Within r2SCAN ΔSCF on r2SCAN+rVV10 geometries, a C atom (in a molecule with no bond to the surface; bonded to H, C and N; 0.5 Å above the adsorbate-free surface's top heavy atom) of intact adsorbed imidazole on (101) face of alpha-cristobalite SiO2 with 2.4 O-bound trimethylsilyl groups and 2.4 OH groups per square nanometre (adsorbed at an areal density of 0.61/nm²) (remark: its lab check passed, but had no case like this; one of several forms of this termination) is found to have a core-level C 1s binding energy (from the vacuum level of the adsorbate-free surface, calibrated to one measured line) of 290.75 eV.
Within r2SCAN ΔSCF on r2SCAN+rVV10 geometries, a C atom (in C5HF6O2; bonded to O and 2 C; one of 2 alike) of reacted hexafluoroacetylacetone (enol) (split into C5HF6O2 (on Hf) and H (on O)) on hydroxyl-covered m-HfO2(-111) with terminal OH at 2.3/nm², bridging OH at 2.3/nm² and H2O at 2.3/nm² (adsorbed at an areal density of 0.76/nm²) (remark: its lab check passed, but had no case like this; other products may be lower; less sure, as electrons probably drifted into a level that the hole pulls down) is found to have a core-level C 1s binding energy (from the vacuum level of the adsorbate-free surface, calibrated to one measured line) of 292.44 eV.